Simulation summary

crystal, symmetry, case, theory, electronic density of states near the Fermi level (within about 0.4 eV) [states/eV per atom]
W4Ti4C5, R3m, "phosphorus substitutional on carbon (site 2 of 3), 1 of 10 replaced", r2SCAN+D3(BJ), 0.440